DFT results

Within PET-OMat-S (machine-learned potential), a Bi-for-Ge substitution in Cu<sub>2</sub>GeS<sub>3</sub> (Imm2) (1 in 5) is found to have a substitutional energy of 0.56 eV.

Within GGA-PBEsol, a B-for-O substitution (4-fold site) in Pb<sub>3</sub>O<sub>4</sub> (Pbam) (1 in 16) (remark: doubtful: it relaxed to a cell whose proportions differ from the given one's by over 8%) is found to have a substitutional energy of 5.96 eV.

A Te-for-P substitution in MgP<sub>2</sub>H<sub>10</sub>O<sub>10</sub> (P-1) (1 in 4) was studied in HSE06+D3(BJ) (remark: doubtful: it includes the strain energy of another functional's geometry), where its substitutional energy equals 5.91 eV.

As substituting for Si (next to 2 C) in Si4C (I41/amd) (1 in 40) was studied in rMS-RPBEl (remark: doubtful: it includes the strain energy of another functional's geometry), where its substitutional energy equals 0.77 eV.

Within GGA-PBEsol, an Ir-for-Ta substitution in M'-type GdTaO<sub>4</sub> (1 in 4) is found to have a substitutional energy of 9.07 eV.

A P-for-Se substitution (next to 1 Cd, 2 In and 1 Li) in LiCdInSe<sub>3</sub> (Cm) (1 in 18) was studied in HSE06 hybrid DFT (remark: doubtful: it includes the strain energy of another functional's geometry), where its substitutional energy equals 2.71 eV.

Zr substituting for Nb in Nb3S4 (P63/m) (1 in 12) was studied in GGA-PBEsol, where its substitutional energy equals -0.97 eV.

Ga substituting for Si in Ti3C2Si (P63/mmc) (1 in 8) was studied in PET-OMat-S (machine-learned potential), where its substitutional energy equals 0.13 eV.

Within r2SCAN+rVV10, a Ge-for-Si substitution in ordered MgSn<sub>0.5</sub>Si<sub>0.5</sub>N<sub>2</sub> (I-42m) (1 in 5) is found to have a substitutional energy of 2.42 eV.

Bi substituting for Sb (6-fold site) in LaSb5O12 (R-3m) (1 in 10) was studied in r2SCAN+rVV10, where its substitutional energy equals 2.75 eV.

Ca substituting for Sc in Sc2InAlN4 (Cmmm) (1 in 8) was studied in PET-OMat-S (machine-learned potential), where its substitutional energy equals 3.13 eV.

Within SOGGA, a Ge-for-As substitution (next to 3 Au and 6 Ca) in CaAuAs (P31m) (1 in 9) is found to have a substitutional energy of 0.66 eV.